DFT results

Calculations on Ba₄MgSi₂N₆ [Fddd] with r2SCAN yield a formation enthalpy of -1.15 eV/atom.
With r2SCAN, we obtain for Ba₄Ga₃Si [Pmm2] (no spin) a formation enthalpy of -0.46 eV/atom.